Calculated properties

rhombohedral Mg$_2$Cd$_3$SeTe$_4$ in R3m, (10-10) biaxial strain, ε = +0.8%
functional: r²SCAN
average volume per atom: 33.5 Å³/atom

monoclinic AlGa$_5$Te$_6$ in Cm
functional: r2SCAN+D3(BJ)
average volume per atom: 30.6 Å³/atom